According to HSE06, a nearest-neighbor Ge_Ga–Li_Ga pair in wurtzite GaN (global-minimum configuration found for each charge state) (remark: not checked against measurements) has a change in charged-state formation energy at EF = VBM, q = -1, hydrostatic ΔV/V = -1.5% of -12 meV, a change in charged-state formation energy at EF = VBM, q = -1, hydrostatic ΔV/V = +1.5% of 3 meV, an E_form(ε_biax = -2%) − E_form(ε_biax = 0), (001) plane, q = -1, EF = EV of -103 meV, an E_form(ε_biax = +2%) − E_form(ε_biax = 0), (001) plane, q = -1, EF = EV of -112 meV, a formation energy at -1% strain under [100] uniaxial stress relative to the unstrained crystal, charge state -1, energetically most favourable orientation, Fermi level at the valence band maximum of -51 meV and a formation energy at +1% strain under [100] uniaxial stress relative to the unstrained crystal, charge state -1, energetically most favourable orientation, Fermi level at the valence band maximum of -30 meV.

According to DD-r2SCAN, C on As's site next to Se on As's site in zinc-blende GaAs in F-43m (in its lowest form at each charge) has a minimum principal component of the elastic dipole tensor for q = 0 (positive = expansive) of -11.7 eV, a second-largest principal component of the elastic dipole tensor for charge state 0 (positive if the defect expands the lattice) of -11.7 eV and an elastic dipole tensor, max. principal value (q = 0, > 0 for expansion) of -10.2 eV.

According to HSE06, Al on Si's site next to interstitial K in α-quartz SiO2 in P3221 (in its lowest form at each charge) (remark: the supercell may bias an open shell's anisotropy; depends on the cell's size; not checked against measurements) has a change in charged-state formation energy at EF = VBM, q = +1, hydrostatic ΔV/V = -1.5% of 128 meV, a change in charged-state formation energy at EF = VBM, q = +1, hydrostatic ΔV/V = +1.5% of -113 meV, an E_form(ε_biax = -2%) − E_form(ε_biax = 0), (001) plane, q = +1, EF = EV of 400 meV, an E_form(ε_biax = +2%) − E_form(ε_biax = 0), (001) plane, q = +1, EF = EV of -313 meV, a formation energy at -1% strain under [100] uniaxial stress relative to the unstrained crystal, charge state +1, energetically most favourable orientation, Fermi level at the valence band maximum of 34 meV and a formation energy at +1% strain under [100] uniaxial stress relative to the unstrained crystal, charge state +1, energetically most favourable orientation, Fermi level at the valence band maximum of -103 meV.

At the PBEsol on r2SCAN geometries level, the point defect Cr_Si in TaSi2 in P6222, #180 (chemical potentials bounded by the elemental phases or spontaneous vacancy formation, competing compounds not considered) (remark: not checked against measurements) shows a heat of solution of bulk chromium at the Ta-rich limit of 1.14 eV and a heat of solution of bulk chromium at the Si-rich limit of 2.01 eV.

According to detailed balance with unit sticking on rev-vdW-DF2, cyclo[CH2CH2CH2CH2CH2] adsorbed on Si/Ti-terminated C54-TiSi2(131) (axes a < b < c) (remark: this method missed its lab check on binding energies) has a log10 k_des (s⁻¹) at 200 °C of 8.9, a log10 k_des (s⁻¹) at 300 °C of 10.2 and a log10 k_des (s⁻¹) at 400 °C of 11.2.

At the r2SCAN+rVV10 level, Sn adatom on clean wz-ZnO(10-10), single-adatom limit (remark: this method missed its lab check on barriers; the adatom is metastable, as it's lower once it enters or rearranges the surface; assumes that the spin changes freely along the path) shows a surface migration energy by the hopping mechanism, easiest direction of 0.244 eV and a hopping barrier in the direction with the second-lowest diffusion barrier of 1.371 eV.

At the RPBE on rescaled r2SCAN geometries level, interstitial I in IrAl in Pm-3m (under 1 bar of I2, if no compound forms) (remark: not checked against measurements; the real crystal is probably full of vacancies, unlike this ideal one; the small cell strains the interstitial, raising its energy) shows a log₁₀ ceq (dissolved I atoms per host atom, T = 100 °C) of -180.3, a log₁₀ ceq (dissolved I atoms per host atom, T = 400 °C) of -102.0 and a log₁₀ ceq (dissolved I atoms per host atom, T = 800 °C) of -65.6.

According to LAK on r2SCAN geometries, a Ga atom (bonded to 4 O; 2.94 Å from the defect) at interstitial H (charge +1; as a hydroxyl; nearest metals Zn at 2.3 Å, Zn at 2.5 Å, Ga at 2.6 Å, Zn at 2.8 Å and Ga at 2.9 Å) in amorphous Ga-Zn-O with Ga:Zn = 1:2 (remark: such values missed their lab check; a learned potential made the glass; includes a lasting rearrangement of the glass; the sign means little, as η is near 1) has a ⁷¹Ga NMR quadrupolar coupling parameter C_Q of -9.3 MHz.

According to RPBE//rev-vdW-DF2, the reaction Co(iPr-dad)2* → Co(iPr-dad)* + iPr-dad* on Si-terminated CoSi2(111) precovered with 16.1 Si per nm² (1.49 nm² cell, iPr-dad: 1,4-diisopropyl-1,4-diazabutadiene) (remark: the surface itself rearranges; only an estimate, as no saddle converged; it binds differently on the clean surface) has a ΔETS relative to the clean surface (gas-phase reference for both) of 1.48 eV.

According to HSE06, a Si dangling bond (backed by two Si and one O) with B in place of the Si near the interface of HfO2/SiO2 on Si(001) (0.5 Å from the bottom SiO2/Si(001) interface (interface 4), on the Si side) (remark: one site in one model) has a net spin magnetic moment in charge state 0 of 0.00 μB, a shortest bond length of the B atom, to O, charge state 0 of 1.341 angstrom and an atomic charge of B in the intrinsic atomic orbital basis, charge state 0 of 0.04 e.

At the PBE0-D3(BJ)/SMD//B3LYP-D4 level, the aqueous-phase reaction of H2O2 with the germanium silicate model cluster GeF3–OSi(OH)3 that breaks the Ge–O bond but preserves the O–O bond (3 extra explicit H2O, [etchant] = 1 M, associative alternative to the lowest pathway found) (remark: this method missed its lab check; rough, as a constrained structure stands in for a saddle) shows a largest free energy barrier at 25 °C measured from the reactants or any preceding minimum of 42.8 kJ/mol.

At the HSE06 on r2SCAN geometries level, an O atom (bonded to 1 Ga and 2 Zn; 3.78 Å from the defect) at interstitial H (charge +1; as a hydroxyl; nearest metals Zn at 2.4 Å, Ga at 2.5 Å, Ga at 2.8 Å, Ga at 2.8 Å and Ga at 2.9 Å) in amorphous Ga-Zn-O with Ga:Zn = 2:1 (remark: such values missed their lab check; a learned potential made the glass; includes a lasting rearrangement of the glass; the sign means little, as η is near 1) shows a C_Q(¹⁷O) of 4.02 MHz.

At the CCSD(T)//ωB97X-D3(BJ) level, the gas-phase dissociative electron attachment e⁻ + Al(EtCp)Me2 → Al(EtCp)Me + CH3⁻ (remark: not checked against measurements) shows a thermochemical threshold at 0 K of 3.24 eV.

At the r2SCAN level, Cu on La's site in hexagonal La2O3 in P-3m1 (net spin 1 μB at charge -1 and 0 μB at charge -2) (remark: it has rearranged away from the named sites; this method missed its lab check) shows a trap level Et − Ev (-/2-) of 1.84 eV and a trap depth Ec − Et (-/2-) of 2.39 eV.

At the PBE0-D3(BJ)/SMD//B3LYP-D4 level, Si–Ge oxidation by H2O2(aq) in SiGe modeled as the Si(GeH3)(OH)F-GeH3 cluster (1 M etchant, +3 explicit H2O, multi-step oxidation) (remark: this method missed its lab check) shows a G_rel of the reactant complex (RC) at 25 °C, with the infinitely separated reactants set to zero of 16.1 kJ/mol, a G_rel of the intermediate (adduct, 25 °C, separated reactants as reference) of 51.9 kJ/mol, a ΔG(isolated reactants → TS2) at 25 °C (Ge-O formation, Si-Ge and O-O cleavage and H transfer in TS2) of 68.1 kJ/mol and a relative free energy of the product complex (PC) at 25 °C, with the sum of the isolated reactants set to zero of -439.7 kJ/mol.

At the r2SCAN+rVV10 level, Pd/m-ZrO2(-111) (single adatom, clean surface) (remark: this method missed its lab check on metal adatoms) shows an energy change on adsorbing an isolated atom on the surface (negative if bound) of -2.385 eV.

According to r2SCAN, Ru substituting for Ni at the coincidence interface of NiAl(110) with O-terminated α-quartz SiO2(0001) (one solute atom per 1.74 nm², matched at 15:8 surface cells, rotated by 30°, SiO2 strained by 2.9% and 0.8%) (remark: not checked against measurements; an idealized interface, with no sites tried inside the SiO2; the partner has distorted) has a min E_seg vs. substitutional solute in bulk NiAl (E_seg < 0: segregation favored) of -0.35 eV.

At the LAK on r2SCAN geometries level, an O atom (bonded to 3 Ga at 1.82 to 2.02 Å) in amorphous In-Ga-O with In:Ga = 1:5 (melt-quench model no. 7, without defects) (remark: such values missed their lab check; a learned potential made the glass) shows a C_Q(¹⁷O) of 4.47 MHz.

At the harmonic transition-state theory on RPBE//rev-vdW-DF2 level, the WSi2(112) surface reaction Si3H8* → SiH3SiH2SiH2* + H* (tetragonal structure, Si-terminated slab, 14.5 at./nm² of preadsorbed Si) (cell cross-section 1.24 nm^2) (remark: the surface itself rearranges; an adsorbed state may be short-lived; the barrier may be far too high, as the path may not begin at the reactant's lowest pose; the search may have missed a lower arrangement of the layer) shows a log10 of the reverse rate constant in s⁻¹ at 300 °C, per site at unit coverages of -1.5.

According to ωB97X-D3(BJ), the transition state of the gas-phase ligand exchange Si(CH3)3(N(CH3)2) + GeH4 → SiH(CH3)2(N(CH3)2) + GeH3CH3 (via the spin-singlet route) has a Ge-C distance (forming bond) of 2.33 angstrom and a MBO of the forming Ge–C bond of 0.48.

According to r2SCAN+rVV10, Sn(NMe2)4 adsorbed on Ge(100)-(2×1), with one OH and one H on each dimer, and every OH on the same side of the row (0.78 intact molecules per nm²) (remark: at best metastable, as a reacted form is lower in r2SCAN+rVV10) has an E_def,surf of 0.22 eV, an E(adsorbate in adsorbed geometry) − E(relaxed free adsorbate) of 0.28 eV, an adsorbate-slab interaction energy, excluding deformation energies of -1.64 eV and an Ec^nl contribution to E_ads of -0.64 eV.

According to G0W0@ωB97X-D3(BJ)//ωB97X-D3(BJ), gaseous TaCl3I (name: trichloroiodotantalum) (remark: not checked against measurements) has an EB of occupied level 7 (numbered from the HOMO, degenerate levels grouped) of 12.8 eV, an EB of occupied level 8 (numbered from the HOMO, degenerate levels grouped) of 13.3 eV, an EB of occupied level 9 (numbered from the HOMO, degenerate levels grouped) of 13.7 eV, an EB of occupied level 10 (numbered from the HOMO, degenerate levels grouped) of 14.4 eV, an EB of occupied level 11 (numbered from the HOMO, degenerate levels grouped) of 21.2 eV and an EB of occupied level 12 (numbered from the HOMO, degenerate levels grouped) of 25.1 eV.

According to RPBE on r2SCAN geometries, the point defect Mn_i in Ta2AlC in P63/mmc, #194 (remark: not checked against measurements) has a Mn defect formation energy (reference: elemental bulk Mn) of 1.92 eV.

At the r2SCAN+rVV10 level, ZrCl4 adsorbed on α-Al2O3(0001) fluorinated to 5.1 terminal (μ1) F and 5.1 bridging F per nm² (0.73 intact molecules per nm²) shows a length of the shortest adsorbate-to-surface Cl-Al bond of 2.22 angstrom, a length of the shortest adsorbate-to-surface Zr-F bond of 2.15 angstrom and a largest change in Zr–Cl bond distance upon adsorption of 0.357 angstrom.

According to HSE06 on r2SCAN geometries, an O atom (bonded to 3 In; 2.78 Å from the defect) at an O vacancy holding two H (charge +2; as one H on metal and a hydroxyl; the missing O was bonded to 2 In and 1 Ga; nearest metals Ga at 1.9 Å, In at 2.2 Å, In at 2.2 Å, In at 3.4 Å and In at 3.7 Å) in amorphous In-Ga-O with In:Ga = 2:1 (remark: such values missed their lab check; a learned potential made the glass) has a C_Q(¹⁷O) of 3.92 MHz.

At the LAK on r2SCAN geometries level, an In atom (bonded to 5 O; 3.72 Å from the defect) at an O vacancy with one H 2.3 Å away (charge -1; as H on metal; the missing O was bonded to 1 In and 2 Ga; the metals nearest to the vacant site are Ga at 1.5 Å, Zn at 1.6 Å, Zn at 2.3 Å, Ga at 2.5 Å and Ga at 3.0 Å) in InGaZnO4 in the amorphous phase (remark: such values missed their lab check, which had only other elements; a learned potential made the glass; metals trap two of the electrons, and in HSE06 such forms are almost never as stable as charge +1) shows a ¹¹⁵In C_Q of 275 MHz.

At the r2SCAN+rVV10 level, the reaction Ga-O + HBr → Ga-Br + H-O of one molecule with one Ga-O bond in Ga2O3 glass (minimum over the sampled bonds of this type) (remark: this method missed its lab check on reaction energies; a learned potential made the glass; the search is unsure in glasses with a metal; the attacked bond doesn't fully break) shows a net reaction energy E_rxn (reference: molecule in vacuum and empty glass matrix, negative values favorable) of -1.68 eV.

At the r2SCAN-D4//ωB97X-D3(BJ) level, the reactant complex of the gas-phase ligand exchange MoCp2Cl2 + BH3 → MoHCp2Cl + BH2Cl (singlet) (remark: not checked against measurements) shows an enthalpy at 298 K with respect to the infinitely separated reactants of -83.9 kJ/mol.

According to ωB97M-V/SMD//B3LYP-D4, the aqueous cleavage of the Si-O bond of SiF-O at a corner of the cube Si8O12, whose other corners bear H (a cluster model of SiO2) by water (associative route in pure H₂O, 3 explicit waters in addition to the reactants) (remark: this method missed its lab check) has a G_rel of the reactant complex (RC) at 25 °C, with the infinitely separated reactants set to zero of 22.6 kJ/mol, a G_rel of the intermediate (adduct, 25 °C, separated reactants as reference) of 48.9 kJ/mol, a G_rel of the second TS (Si–O bond rupture with 2 H transfers, 25 °C, isolated reactants = 0) of 65.2 kJ/mol and a relative free energy of the product complex (PC) at 25 °C, with the sum of the isolated reactants set to zero of 16.7 kJ/mol.

At the HSE06 level, a nearest-neighbor Sr_Hf–W_Hf pair in monoclinic HfO2 in P21/c, #14 (charge +1, spin 1/2, about C1 symmetry, nucleus: O with 2 Hf at 2.03 to 2.08 Å, 1 O at 2.07 Å and 1 Sr at 2.37 Å, with the most spin) (remark: this charge is never the stable one) shows a ¹⁷O A-tensor eigenvalue of smallest magnitude of 29.0 MHz, a ¹⁷O HFC principal value Aii (second largest in magnitude) of 30.8 MHz, a ¹⁷O A-tensor eigenvalue of largest magnitude of -230 MHz and an A_iso^core(¹⁷O) of 74.6 MHz.

At the RPBE on rescaled r2SCAN geometries level, the Mn-Mn pair (Mn on Rh's site) in Rh in Fm-3m (108-site supercell, 2.71 Å apart, on lattice sites 2.69 Å apart, sharing 4 host neighbours, antiparallel moments) (remark: the same calculation in r2SCAN missed its lab check on indium's pairs in Cu and Ag) shows an Eb (positive if bound) of -0.015 eV.

According to RPBE//r2SCAN+rVV10, the reaction Sn* + 2 Zn(CH3)2(g) → [2 Zn in Sn's place]* + Sn(CH3)4(g) at a top Sn atom (originally bonded to 5 O) on bare r-SnO2(110) (r = rutile) (1.29 nm^2 surface supercell) (remark: not checked against measurements; sensitive to the slab's thickness) has a calculated reaction energy of the conversion reaction of -0.43 eV.